Calculated properties

DFT (PBEsol) predicts that the band of the torsion of OH bonded to Si (one mode per cell) at the reacting site after the step O-H* + O-Hf(OH)3* → (O)2Hf(OH)2* + H2O (earlier: HfCl4 binds at O-H and loses Cl as HCl, then H2O replaces the grafted group's Cl with OH, releasing HCl (three times)) on amorphous SiO2 with 4.1 OH/nm² (cell area 1.5 nm²) (remark: not checked against measurements; one small patch, and a learned potential made the glass; the product may have lower forms; rough, from few k-points) has an infrared band strength per cell, summed over the two in-plane axes of 32 km/mol.